First-principles data

Compound, Space group, Case, Method, Remark, Result
hydroxylated α-Al2O3(0001) with a bridging OH density of 15.3 nm⁻², -, "band of the rock of CH3 bonded to C (mixed with the bend of OH bonded to two Al; 5 modes per cell) at the reacting site after the step Ru(dmbd)(CO)3 → Ru(dmbd)(CO)2* + CO (dmbd = 2,3-dimethylbutadiene), 1.4 nm² cell", r2SCAN+rVV10, the product may have lower forms, band composition (share of the assigned motion) 51 %
extra O atom at an interstitial site near the amorphous Al2O3/amorphous In3GaZn2O8 interface, -, "3.6 Å into the amorphous Al2O3 from interface 1, bonded to 1 Al + 1 In + 1 O at charge +1, bonded to 3 Al at charge -2", HSE, one site in one model; a metastable level; not converged with the cell's size; this method missed its lab check, "E_t − E_v (0/-1), a-In3GaZn2O8 1.91 eV; E_C − E_t (0/-1, a-In3GaZn2O8) 0.35 eV; E_t − E_v (0/-1), a-Al2O3 1.91 eV; E_C − E_t (0/-1, a-Al2O3) 3.52 eV; E_t − E_v (-1/-2), a-In3GaZn2O8 1.67 eV; E_C − E_t (-1/-2, a-In3GaZn2O8) 0.59 eV"
amorphous InGaZnO4 quenched at 3 K/ps, -, "In atom (bonded to 6 O; 3.73 Å from the defect) at an O vacancy (charge +2; the missing O was bonded to 2 In, 1 Ga and 1 Zn; nearest metals Zn at 2.3 Å, Ga at 2.3 Å, In at 2.4 Å, In at 2.4 Å and Zn at 3.7 Å)", r²SCAN, "not checked against measurements; a learned potential made the glass; without the cell's charged background, about 0.2 eV higher per unit of positive charge; with the core hole its sign may differ", "initial-state In 1s core-level shift (CLS) from the mean In binding energy in the defect-free film -0.28 eV; In 1s binding energy shift in the initial-state approximation, relative to the same atom without the defect 0.00 eV"
pristine β-Ga2O3(010), -, "surface Ga atom (bonded to H and 3 O; 0.1 Å above the adsorbate-free surface's top heavy atom) beside the adsorbed product of the step H2 → H* + H* (H2 dissociates at a bond to H), coverage 0.73 per nm²", PBEsol ΔSCF on r2SCAN+rVV10 geometries, "its lab check passed, but had no case like this; the surface is metastable, as it has a lower form; its calibration, in a metal, may not carry over; the product may have lower forms", "Ga 2p3/2 binding energy (referenced to the vacuum level of the adsorbate-free surface, calibrated to one measured line) 1123.03 eV"
amorphous In-Zn oxide (In:Zn = 2:1), -, "O atom (neighbours Zn at 1.83 Å (which has 3 O), Zn at 1.97 Å (5 O), In at 2.04 Å (4 O); 2.59 Å from the defect) at an O vacancy (charge +2; the missing O was bonded to 1 In and 3 Zn; nearest metals Zn at 1.9 Å, Zn at 2.3 Å, Zn at 2.4 Å, In at 2.5 Å and In at 3.3 Å)", r2SCAN with a full core hole, such values missed their lab check; a learned potential made the glass, chemical shift of the O K absorption edge onset vs. the same atom with the defect absent 0.15 eV; shift in the center of gravity of the O K-edge absorption relative to the same atom without the defect -0.29 eV
encounter complex in the gas-phase protolytic reaction of CuI with H2O2 yielding Cu(OOH) and HI, -, singlet, r2SCAN-D4//ωB97X-D3(BJ), not checked against measurements, enthalpy at 298 K with respect to the infinitely separated reactants -103.2 kJ mol⁻¹
intergranular diffusion of B along the Σ9 (221)[1-10] symmetric tilt boundary in fcc Ir, -, -, r²SCAN, this method missed its lab check, excess energy of B on a substitutional site over the most favorable B configuration there 1.36 eV; energy of the B interstitial relative to the lowest-energy B configuration there 0.00 eV
a-In–Ga–Zn–O with cation ratio In:Ga:Zn = 3:2:1, -, "O atom (neighbours Ga at 1.82 Å (which has 5 O), Zn at 1.91 Å (4 O), Zn at 1.93 Å (5 O)), defect-free, quenched sample 4", r2SCAN ΔSCF, not checked against measurements; a learned potential made the glass, O 1s core-level binding energy shift relative to the O average in the defect-free film -0.10 eV
ordered Hf0.5Zr0.5O2, Pc, "substitutional tantalum on the hafnium site complexed with substitutional yttrium on the hafnium site (TaHf–YHf), polar orthorhombic phase, Hf and Zr in alternate (001) planes, charge 0", r²SCAN, such values missed their lab check, "initial-state O 1s core-level binding-energy shift relative to the perfect crystal, averaged over 2 atoms 3.1 Å from the defect center -0.20 eV; initial-state O 1s core-level binding energy shift relative to the pristine crystal for an atom 3.2 Å from the defect center 0.25 eV; initial-state O 1s core-level binding energy shift relative to the pristine crystal for an atom 3.7 Å from the defect center 0.42 eV; initial-state O 1s core-level binding energy shift relative to the pristine crystal for an atom 3.8 Å from the defect center 0.02 eV; O 1s binding energy shift from the defect-free crystal in the initial-state approximation, for one atom 3.9 Å from the defect centre (lower value of 2 site types at this distance) -0.24 eV; O 1s BE shift vs. defect-free bulk in the initial-state approximation (single atom 3.9 Å from the defect centre, higher-valued of 2 environments at this distance) 0.15 eV"
a-SiO2 surface with OH coverage of 4.1 nm⁻², -, "etch step (*O)SiF3 + CHF3(g) → *OCHF2 + SiF4(g) (CHF3 breaking the last Si-O back bond; once the site has reacted with 2 HF), at the Si that starts bonded to F at 1.56, F at 1.57, F at 1.57 and O at 1.60 Å, whose 1.60 Å bond breaks, 1.45 nm² cell", HSE06-D3(BJ)//r2SCAN+rVV10, "one patch of a glass that a learned potential made; one site of one small amorphous model; the saddle may be that of another motion; the surface is metastable, as it has a lower form", "calculated E_g of the thin slab at the TS, surface states included 3.98 eV"
a-In–Ga–Zn–O with cation ratio In:Ga:Zn = 1:1:2, -, "Ga atom (with a share of the trapped electrons; neighbours O at 1.87, 1.90 and 1.90 Å; nearest metal Zn at 2.42 Å; 1.63 Å from the defect) at an O vacancy with one H 3.4 Å away (charge -1; as H on metal; the missing O was bonded to 1 Ga and 3 Zn; the metals nearest to the vacant site are Zn at 1.5 Å, Ga at 1.6 Å, Zn at 2.8 Å, Zn at 3.3 Å and Zn at 3.4 Å)", LAK on r2SCAN geometries, "such values missed their lab check; a learned potential made the glass; metals trap two of the electrons, and in HSE06 such forms are almost never as stable as charge +1", ⁷¹Ga NMR quadrupolar coupling parameter C_Q -20.7 MHz; η (EFG) 0.64
bimolecular gas-phase exchange SnCl2 + SiH2Cl2 → SnHCl + SiHCl3, -, -, ωB97X-D3(BJ), -, "ΔS_r(T = 298 K, P = 1 bar) -3.9 J/(mol K); zero-point energy difference (products minus reactants) -5.4 kJ mol⁻¹"
interstitial Ni in amorphous Zr2Al2O7, -, "charge +2, Fermi level at mid-gap, mean over cells' lowest sites", HSE06 on r2SCAN geometries, not checked against measurements; a learned potential made the glass, solution energy relative to a free nickel atom -3.63 eV
amorphous InGaZn4O7 capped with amorphous HfO2, -, "O vacancy with added 2 F (charge 0; 1.3 Å into the amorphous InGaZn4O7 from the interface; nearest its centre are F at 0.9 Å, F at 1.5 Å and Zn at 1.8 Å) in a stack", PBEsol on HSE06 geometries, atoms' shifts narrowly missed their lab check; one small model of the interface, "defect-induced O 1s BE shift without final-state effects (one atom 3.1 Å from the defect center, lower signed value of the 2 site types there) 0.14 eV; defect-induced initial-state O 1s binding-energy shift for one atom 3.1 Å from the defect center (higher-valued of 2 site types at that distance) 0.23 eV; defect-induced O 1s BE shift without final-state effects (one atom 3.2 Å from the defect center, lower signed value of the 2 site types there) -0.32 eV; defect-induced initial-state O 1s binding-energy shift for one atom 3.2 Å from the defect center (higher-valued of 2 site types at that distance) 0.01 eV; defect-induced O 1s core-level binding-energy shift without final-state effects, for an individual atom 3.3 Å from the defect centre 0.04 eV; defect-induced Zn 2p core-level binding-energy shift without final-state effects, for an individual atom 3.5 Å from the defect centre -0.44 eV"
Si vacancy near the interface of HfO2/SiO2 on Si0.75Ge0.25(001) pseudomorphically strained to Si, -, "3.1 Å into the Si0.75Ge0.25 from interface 4, the lower (001) face of Si0.75Ge0.25 against SiO2, at a site bonded to 2 Ge + 2 Si", HSE, one site in one model, "total spin magnetisation in charge state -2 0.00 μ_B; shortest interatomic distance across the vacant site, Si-Ge, for charge state q = -2 2.74 Å"
amorphous Zr2Al2O7, -, "reaction Al-O + HCl → Al-Cl + H-O of one molecule with one Al-O bond, at one 1.85 Å bond picked for a low transition state, with the attacked Al bonded to 5 O, and the leaving O to 1 Al and 3 Zr at angles of 91°, 101° and 110° to the bond, in the product", r2SCAN+rVV10, a learned potential made the glass; other bonds change too; the molecule falls apart with no barrier; the attacked bond doesn't fully break, leaving-group distance d(Al–O_lg) at the attacked Al 1.95 Å; interatomic distance from the attacked Al center to the Cl of the reacting molecule 2.63 Å; Cl(molecule)–H(transferred) distance 2.01 Å; leaving O–transferred H separation 0.99 Å
sphalerite-type cadmium(II) telluride, -, substitutional palladium on the cadmium site (PdCd), r2SCAN+rVV10 with HSE06 band edges, -, q_max (stable charge states) 1 e
a-AlOF, -, "ligand transfer F* + CCl4 → Cl* + CFCl3, which hands Cl to a top Al atom (originally bonded to 4 F and 2 O), 1.39 nm² cell", rev-vdW-DF2//r2SCAN+rVV10, not checked against measurements; includes a rearrangement after desorption; one site of one small amorphous model; the starting site has a lower form, product desorption energy -0.57 eV
bare 4H-SiC(11-20), -, "S atom (in C2H5S; bonded to C, and to Si of the surface) of reacted EtSH (split into C2H5S (on Si) and H (on C)), coverage 0.93 per nm²", HSE06 ΔSCF on r2SCAN+rVV10 geometries, "its lab check passed, but had no case like this; other products may be lower", "S 2p3/2 binding energy (referenced to the vacuum level of the adsorbate-free surface, calibrated to one measured line) 166.99 eV"
wurtzite aluminium nitride, -, "substitutional silicon on the aluminum site complexed with a vacancy on the aluminum sublattice (SiAl–VAl), charge +1, spin 3/2, about C1 symmetry, nucleus: Al with 4 N at 1.86 to 1.92 Å, 4.6 Å from the atom with the most spin", HSE, the ground state is unsure; the isotropic part lacks core polarization, smallest-magnitude principal value of the ²⁷Al hyperfine tensor -9.14 MHz; intermediate-magnitude principal component of A(²⁷Al) -10.1 MHz; principal ²⁷Al hyperfine coupling of largest magnitude -10.2 MHz
gaseous Ru(EtCp)2, -, name: bis(ethylcyclopentadienyl)ruthenium, binary-encounter-Bethe (BEB) theory on Hartree-Fock orbitals with an ωB97M-V threshold, not checked against measurements, electron-impact ionisation rate coefficient for Maxwellian electrons at kT = 2 eV 2.1e-15 m³/s
a-In–Ga–Zn–O with cation ratio In:Ga:Zn = 4:1:1, -, "O atom (bonded to 3 In at 2.05 to 2.06 Å), defect-free, quenched sample 5", r2SCAN with semicore states, such values missed their lab check; a learned potential made the glass, C_Q (e²qQ/h) of ¹⁷O 5.24 MHz
"In2O3:I (Ia-3, 4.17% of O sites, [I] = 1.9×10²¹ cm⁻³)", -, "periodic array of neutral dopants, at the undoped r2SCAN lattice, no spin-orbit coupling", r²SCAN, the same calculation in HSE06 missed its lab check, "E_F relative to the VB edge 3.439 eV; doping-induced increase in optical bandgap 1.816 eV; m*_e,opt 0.476 m₀; Drude plasma frequency 2.35 eV"
amorphous In-Zn oxide (In:Zn = 1:2), -, "Zn atom (bonded to 4 O; 2.98 Å from the defect) at an O vacancy with two H 4.3 Å away (charge 0; as two H on metals; the missing O was bonded to 4 In; the metals nearest to the vacant site are In at 2.2 Å, In at 2.7 Å, In at 2.7 Å, In at 2.9 Å and Zn at 3.0 Å)", r²SCAN, such values missed their lab check; a learned potential made the glass; includes a lasting rearrangement of the glass, ⁶⁷Zn quadrupole coupling constant (C_Q) 18.5 MHz; η (EFG) 0.19
"hydroxylated rutile SnO2(110), with 4.7 terminal OH and 4.7 bridging OH per nm²", -, "surface Sn atom (bonded to 5 O, and to O of the adsorbate; 2.0 Å below the adsorbate-free surface's top heavy atom) beside the adsorbed product of the step OH* + MeSO3H → O3SMe* + H2O, coverage 0.78 per nm²", HSE06 ΔSCF on r2SCAN+rVV10 geometries, "its lab check passed, but had no case like this; the product may have lower forms", Sn 3d5/2 chemical shift referenced to the substrate's own Sn 3d5/2 line 0.35 eV
AlH(CH3)2* → Al(CH3)2* + H* on Al/Ni-terminated NiAl(110) with 3.0 Me-amd per nm², -, "1.64 nm² cell, Me-amd: N,N'-dimethylacetamidinate", RPBE//rev-vdW-DF2, "the reactant is unbound in this method, so this means little; the top lies below the separated reactants or products", activation energy from the adsorbed reactant -0.01 eV
Mo_Cu substitution at the CSL Σ5 (310)[001] symmetric tilt boundary in θ CuAl2, -, one solute atom per 0.91 nm², RPBE, "not checked against measurements; a lower, rearranged form isn't counted; may depend strongly on the coverage", "Δ(2γ_int) per solute atom in the Rice-Wang model, solute at its most stable site on either fracture surface (negative = embrittling) -0.06 eV"
single TiOI2 sheet adopting the NbOI2 crystal structure, -, uniform polarization reversal at fixed lattice, HSE06 on r2SCAN+rVV10 geometries, not checked against measurements; not at this method's own saddle, barrier to ferroelectric switching 166.26 meV per 8-atom cell
bare monoclinic HfO2(-111), -, "N atom (in C6H18N3Zr; bonded to 2 C and Zr) of the adsorbed product of the step Zr(NMe2)4 → Zr(NMe2)3* + NMe2*, coverage 0.76 per nm²", r2SCAN ΔSCF on r2SCAN+rVV10 geometries, not checked against measurements; the product may have lower forms, "nitrogen 1s binding energy minus that of nitrogen bonded to 2 carbon atoms and one zirconium atom in gaseous Zr(NMe2)4 0.21 eV; initial-state N 1s binding-energy shift vs. N bound to 2 C and Zr in Zr(NMe2)4(g) 1.19 eV; ΔE_FS, final-state part of the N 1s CLS referenced to N bound to 2 C and Zr in gaseous Zr(N(CH3)2)4 -0.98 eV"
bimolecular gas-phase exchange Mo(CH2CHCH2)4 + BH3 → MoH(CH2CHCH2)3 + BH2CH2CHCH2, -, -, ωB97M-V//ωB97X-D3(BJ), not checked against measurements, "ΔH_TS (298 K, singlet, step 1 of 2, vs. separated reactants) 45.1 kJ mol⁻¹"
cubic nickel disilicide, Fm-3m, substitutional titanium on the nickel site (TiNi), RPBE, "not checked against measurements; the real crystal may never be dilute in its defects; only metastable, as the same atoms are lower as a pair", "formation energy relative to the most stable Ti site in the extreme Si-rich limit, where a native defect has zero formation energy 0.29 eV"
cubic lithium fluoride, Fm-3m, "in tension along [110], other stresses relaxed", r²SCAN, past the first instability in r2SCAN, strain energy at 30% tensile strain 156.3 meV per atom; strain energy at 32.5% tensile strain 173.5 meV per atom; strain energy at 35% tensile strain 190.4 meV per atom